Simulation summary

NaSrFeH6 (F-43m)
functional: DFT-r2SCAN
formation enthalpy: -0.35 eV/atom

ilmenite-type MgGeO3
functional: DFT-PBE
formation enthalpy: -2.10 eV/atom
lab value: MgGeO3 (phase not stated): formation enthalpy -1208.3 kJ/mol (298 K)

LiYTl (P63/mmc)
functional: DFT-r2SCAN
formation enthalpy: -0.41 eV/atom

LiSiP (Imm2)
functional: HSEsol
formation enthalpy: -0.40 eV/atom

Co3O4 (Fd-3m)
functional: r2SCAN+rVV10
formation enthalpy: -1.41 eV/atom
lab value: formation enthalpy -892 kJ/mol (cubic)

KNiO2 (Pna21)
functional: r2SCAN+U
formation enthalpy: -1.19 eV/atom

Cu2CoMnS4 (P-421m)
functional: DFT-r2SCAN
formation enthalpy: -0.54 eV/atom

URhPtGaSi (P4/nmm)
functional: DFT-r2SCAN
formation enthalpy: -0.83 eV/atom

tetragonal CsN3 (I4/mcm)
functional: DFT-HSE06
formation enthalpy: -0.06 eV/atom
lab value: formation enthalpy -9.92 kJ/mol

ZrOF2 (P4/mmm)
functional: r2SCAN+rVV10
formation enthalpy: -3.79 eV/atom

BaCu6Si2 (P4/mmm)
functional: r2SCAN+rVV10
formation enthalpy: -0.12 eV/atom

NiCoFe4O8 (R3m)
functional: r2SCAN+U
formation enthalpy: -1.53 eV/atom

Cs2NaTaTe4 (I-42m)
functional: r2SCAN+rVV10
formation enthalpy: -0.93 eV/atom

CaCe(AsO4)2 (I-4m2)
functional: DFT-r2SCAN
formation enthalpy: -2.40 eV/atom

Rb2Li3GaO4 (Ibam)
functional: DFT-r2SCAN
formation enthalpy: -1.93 eV/atom

Si3O4BrCl3 (C2)
functional: DFT-r2SCAN
formation enthalpy: -2.23 eV/atom